Calculated properties

ordered Hf$_{0.5}$Zr$_{0.5}$O$_2$ (space group Pc), Mg$_{\mathrm{Hf}}$-W$_{\mathrm{Hf}}$ pair, polar orthorhombic phase, Hf and Zr in alternate (001) planes, charge -1, spin 1/2, about C1 symmetry, nucleus: W with 7 O at 1.92 to 2.27 Å, part of the defect and with the most spin / PBEsol on HSE06 geometries / site spin magnetisation (Voronoi-cell integration) 0.675 electrons
zircon (ZrSiO$_4$), F$_{\mathrm{O}}$ center, charge 0, spin 1/2, about Cs symmetry, nucleus: Zr with 8 O at 2.12 to 2.31 Å, 3.63 Å from the atom with the most spin / DD-PBE0 on HSE06 geometries (remark: this charge is never the stable one) / site spin magnetisation (Voronoi-cell integration) 0.008 electrons
hafnon (HfSiO$_4$), Al$_{\mathrm{Si}}$-Y$_{\mathrm{Hf}}$ pair, charge -1, spin 1/2, about Cs symmetry, nucleus: Hf with 8 O at 2.11 to 2.27 Å, 4.27 Å from the atom with the most spin / DD-PBE0 on HSE06 geometries / site spin magnetisation (Voronoi-cell integration) 0.000 electrons
monoclinic HfO2 (space group P21/c), Ca on Hf's site next to Nb on Hf's site, charge 0, spin 1/2, about C1 symmetry, nucleus: Hf with 7 O at 2.04 to 2.25 Å, 3.79 Å from the atom with the most spin / PBEsol on HSE06 geometries (remark: this charge is never the stable one) / site spin magnetisation (Voronoi-cell integration) -0.002 electrons
zinc-blende GaAs (space group F-43m), Pd on Ga's site, charge -1, spin 1, about C3v symmetry, nucleus: Ga with 4 As at 2.42 to 2.46 Å, 4.09 Å from the atom with the most spin, mean of 3 alike / hybrid DFT (HSE06) (remark: the ground state is unsure; sensitive to the k-mesh) / site spin magnetisation (Voronoi-cell integration) 0.004 electrons / atomic s spin population ρ$_s$ (PAW sphere) -0.002 electrons / spin-up minus spin-down p occupation in the atom's PAW sphere -0.003 electrons / d-orbital spin population in the atom's PAW sphere 0.004 electrons
4H-SiC (space group P63mc), interstitial Au, 4H polytype, charge 0, spin 1/2, about C1 symmetry, nucleus: Si with 2 C at 1.79 to 1.83 Å, 1 Au at 2.15 Å and 2 Si at 2.45 to 2.49 Å, with the most spin / DD-PBE0 on HSE06 geometries (remark: this charge is never the stable one) / site spin magnetisation (Voronoi-cell integration) 0.350 electrons
β-Si3N4 (space group P63/m), Ag on Si's site, charge 0, spin 3/2, about Cs symmetry, nucleus: Si with 4 N at 1.67 to 1.75 Å, 3.61 Å from the atom with the most spin, mean of 2 alike / DD-PBE0 on HSE06 geometries / site spin magnetisation (Voronoi-cell integration) 0.008 electrons
monoclinic ZrO2 (space group P21/c), Ga on Zr's site next to Si on Zr's site, charge 0, spin 1/2, about C1 symmetry, nucleus: Si with 4 O at 1.64 to 1.66 Å, part of the defect, 2.88 Å from the atom with the most spin / DD-PBE0 on HSE06 geometries (remark: a lower, rearranged state exists) / site spin magnetisation (Voronoi-cell integration) -0.005 electrons